Computed values

| Formula | Space group | Method | Result |
|---|---|---|---|
| CrMnPt₆ | P4/mmm | r2SCAN+SOC | Cr orbital moment for magnetization along the c axis 0.096 μ_B; Mn orbital moment for magnetization along the c axis 0.032 μ_B; orbital moment μL of Cr with magnetisation parallel to [110] 0.112 μ_B; orbital moment μL of Mn with magnetisation parallel to [110] 0.032 μ_B |
| MnSc₃N₄ | Cmmm | r2SCAN+SOC | Mn orbital moment for magnetization along the c axis -0.011 μ_B; m_orb(Mn) for M ∥ a -0.010 μ_B |
| Ni₆PdAl | P4/mmm | r2SCAN+SOC | Pd orbital moment for magnetization along the c axis 0.027 μ_B |
| VMo₃Se₈ | P6̄m2 | r2SCAN+SOC | m_orb(V) for M ∥ a 0.007 μ_B |
| VMnRuIr | F4̄3m | r2SCAN+SOC | orbital moment μL of Ru with magnetisation parallel to [110] 0.005 μ_B; orbital moment μL of Ir with magnetisation parallel to [110] 0.016 μ_B |
| VRhPd | Cmcm | r2SCAN+SOC | m_orb(V) for M ∥ a 0.005 μ_B; m_orb(Rh) for M ∥ a 0.016 μ_B; Rh orbital moment for magnetization along the c axis 0.013 μ_B |
| ZrCo₅Zn₇ | Imm2 | r2SCAN+SOC | Zr orbital moment for magnetization along the c axis -0.002 μ_B; Zr orbital magnetic moment (spin quantization axis along b) 0.003 μ_B |
| La₂Fe₃CoSi₄ | P4̄m2 | r2SCAN+SOC | orbital moment per Co atom for M ∥ [1 0.95 0] 0.069 μ_B; orbital moment per Co atom for M ∥ [−0.95 1 0] 0.064 μ_B |
| MnRu₃ | Imm2 | r2SCAN+SOC | orbital moment per Mn atom for M ∥ [1 0 −0.29] 0.033 μ_B; Mn orbital magnetic moment (spin quantization axis along b) 0.026 μ_B |
| FePt₄Zn₃ | Pmma | r2SCAN+SOC | Fe orbital magnetic moment (spin quantization axis along b) 0.036 μ_B; m_orb(Fe) for M ∥ a 0.052 μ_B |
| Al2CrS4 | Imma | r2SCAN+SOC | Cr orbital magnetic moment (spin quantization axis along b) -0.009 μ_B |
| YMn₄Si₂ | P4₂/mnm | r2SCAN+SOC | Y orbital moment for magnetization along the c axis -0.004 μ_B; Mn orbital moment for magnetization along the c axis 0.011 μ_B; m_orb(Y) for M ∥ a -0.005 μ_B; m_orb(Mn) for M ∥ a 0.010 μ_B |
| Ti4MnIr | P4/mmm | r2SCAN+SOC | Mn orbital moment for magnetization along the c axis 0.014 μ_B; m_orb(Mn) for M ∥ a 0.014 μ_B |
| La₂Fe₂B₂C | C2/m | r2SCAN+SOC | orbital moment per Fe atom for M ∥ [0.83 0 1] 0.020 μ_B; Fe orbital magnetic moment (spin quantization axis along b) 0.034 μ_B |
| Co₂AlGe | P4/mmm | r2SCAN+SOC | Co orbital moment for magnetization along the c axis 0.021 μ_B |
| Ta₃FeRu₄ | Pmmm | r2SCAN+SOC | Fe orbital magnetic moment (spin quantization axis along b) 0.065 μ_B |
| Mn₂Pd₆Cu | P4₂/mnm | r2SCAN+SOC | Mn orbital moment for magnetization along the c axis 0.018 μ_B; m_orb(Mn) for M ∥ a 0.016 μ_B |
| HfCo2Au | P4/mmm | r2SCAN+SOC | Hf orbital moment for magnetization along the c axis -0.031 μ_B; Co orbital moment for magnetization along the c axis 0.035 μ_B; Au orbital moment for magnetization along the c axis -0.007 μ_B; orbital moment μL of Hf with magnetisation parallel to [110] -0.018 μ_B; orbital moment μL of Co with magnetisation parallel to [110] 0.031 μ_B; orbital moment μL of Au with magnetisation parallel to [110] -0.011 μ_B |
| Co3RhAs4 | Pm | r2SCAN+SOC | orbital moment per Rh atom for M ∥ [1 0 −0.42] -0.005 μ_B |
| BiRuSbO₆ | P3̄1c | r2SCAN+SOC | Ru orbital moment for magnetization along the c axis -0.014 μ_B; O orbital moment for magnetization along the c axis 0.003 μ_B; orbital moment μL of Ru with magnetisation parallel to [1 1̄ 0] 0.081 μ_B; orbital moment μL of O with magnetisation parallel to [1 1̄ 0] 0.003 μ_B |
| FeF4 | P212121 | r2SCAN+SOC | Fe orbital moment for magnetization along the c axis 0.004 μ_B; Fe orbital magnetic moment (spin quantization axis along b) 0.006 μ_B |
| Cs2TcBr6 | Fm-3m | r2SCAN+SOC | Tc orbital moment for magnetization along the c axis 0.031 μ_B; Br orbital moment for magnetization along the c axis 0.003 μ_B; m_orb(Tc) for M ∥ a 0.031 μ_B; m_orb(Br) for M ∥ a 0.003 μ_B |
| YVFe₁₀Co | Imm2 | r2SCAN+SOC | m_orb(Y) for M ∥ a -0.006 μ_B; Y orbital moment for magnetization along the c axis -0.007 μ_B |
| Ti₅CrRh₄ | P4/mmm | r2SCAN+SOC | Cr orbital moment for magnetization along the c axis -0.003 μ_B; m_orb(Cr) for M ∥ a -0.002 μ_B |
| Na₂MnScSe₄ | P2/m | r2SCAN+SOC | orbital moment per Mn atom for M ∥ [−0.90 0 1] 0.021 μ_B; orbital moment per Mn atom for M ∥ [1 0 0.83] 0.022 μ_B |
| YCo₄ | I4/mmm | r2SCAN+SOC | Y orbital moment for magnetization along the c axis -0.011 μ_B; m_orb(Y) for M ∥ a -0.016 μ_B |
| FeCoNiPt | Pmmm | r2SCAN+SOC | Fe orbital moment for magnetization along the c axis 0.063 μ_B; Ni orbital moment for magnetization along the c axis 0.013 μ_B; Fe orbital magnetic moment (spin quantization axis along b) 0.061 μ_B; Co orbital magnetic moment (spin quantization axis along b) 0.073 μ_B |
| CaRuO₄ | I4₁/amd | r2SCAN+SOC | Ru orbital moment for magnetization along the c axis -0.059 μ_B; O orbital moment for magnetization along the c axis 0.005 μ_B; m_orb(Ru) for M ∥ a -0.043 μ_B; m_orb(O) for M ∥ a 0.005 μ_B |
| Sc3Mn3Ge2Si | P-62m | r2SCAN+SOC | orbital moment per Sc atom for M ∥ [1 0.47 0] -0.003 μ_B; orbital moment per Mn atom for M ∥ [1 0.47 0] 0.016 μ_B; Mn orbital moment for magnetization along the c axis 0.011 μ_B |
| MoMn₂Pd₉ | P4/mmm | r2SCAN+SOC | Mo orbital moment for magnetization along the c axis -0.001 μ_B; Mn orbital moment for magnetization along the c axis 0.015 μ_B; m_orb(Mo) for M ∥ a -0.002 μ_B; m_orb(Mn) for M ∥ a 0.016 μ_B |
| MnPt4Al3 | R-3m | r2SCAN+SOC | Mn orbital moment for magnetization along the c axis 0.013 μ_B; m_orb(Mn) for M ∥ a 0.015 μ_B |
| CoNiSi | Pnma | r2SCAN+SOC | Co orbital moment for magnetization along the c axis 0.019 μ_B |